Calculated properties

CH3-terminated amorphous SiO2 (4.1 Si-CH3 nm⁻²), intact adsorbed Si(OEt)4, θ = 0.69 nm⁻²
functional: r2SCAN on r2SCAN+rVV10 geometries
remark: one small patch, and a learned potential made the glass
change in vacuum level on adsorption (after minus before): -0.01 eV